{"compound": "B₄RuTa₃", "space_group": "Immm", "method": "PBE", "calculated density [g/cm3]": 12.19, "cohesive energy E_c [eV atom⁻¹]": 7.54, "N(E_F) [per eV per atom]": 0.34}
{"compound": "B₂Nb₂Os", "space_group": "P4/mbm", "method": "r2SCAN", "V/N [A^3/atom]": 12.0}
{"compound": "Ba2CoO3I", "space_group": "P4/nmm", "method": "r2SCAN+U+rVV10", "formation energy with respect to competing phases [meV per atom]": 37}
{"compound": "Tl2ReCl6", "space_group": "Fm-3m", "method": "HSE06", "calculated minimum direct band gap [eV]": 3.04}
{"compound": "RhPSe", "space_group": "R3", "method": "r2SCAN", "calculated band gap [eV]": 1.32}
{"compound": "Ag₄BeF₄", "space_group": "I4̄2m", "method": "HSE06", "calculated density [g/cm3]": 5.99, "formation energy with respect to competing phases [meV per atom]": 27}
{"compound": "BiRhSSe₂", "space_group": "Pnma", "method": "HSE06", "calculated band gap [eV]": 1.03}
{"compound": "ordered K₂.₅Na₀.₅P", "space_group": "P6̄m2", "method": "r2SCAN+rVV10", "formation energy with respect to competing phases [meV per atom]": 16}
{"compound": "RbTlAu2I4", "space_group": "P2/m", "method": "HSE06", "calculated band gap [eV]": 2.32}
{"compound": "B₂LiNi₂Zn", "space_group": "P6₂22", "method": "r2SCAN", "magnetic moment [μB/atom]": 0.00}
{"compound": "MnNb₂S₄", "space_group": "Pnnm", "method": "r2SCAN+rVV10", "magnetic moment [μB/atom]": 0.00}
{"compound": "LaN₅Y₄", "space_group": "C2/m", "method": "r2SCAN", "V/N [A^3/atom]": 15.5}
{"compound": "CaEuSc2O5", "space_group": "Cmcm", "method": "r2SCAN", "V/N [A^3/atom]": 12.8}
{"compound": "LiO₄SiV", "space_group": "Cmcm", "method": "r2SCAN+U", "heat of formation [eV atom⁻¹]": -2.77}
{"compound": "O₄RuV", "space_group": "Cc", "method": "r2SCAN", "calculated density [g/cm3]": 5.82, "formation energy with respect to competing phases [meV per atom]": 8, "cohesive energy E_c [eV atom⁻¹]": 5.63, "N(E_F) [per eV per atom]": 0.14}
{"compound": "Pb2InNbO6", "space_group": "P21/c", "method": "r2SCAN", "heat of formation [eV atom⁻¹]": -2.01}